DFT results

| compound | functional | d_min(O–Al), adsorbate O to surface Al [Å] |
|---|---|---|
| atomic O adsorbed on Al/Cu-terminated η2-CuAl(001) (axes b < c < a) | rev-vdW-DF2 | 1.77 |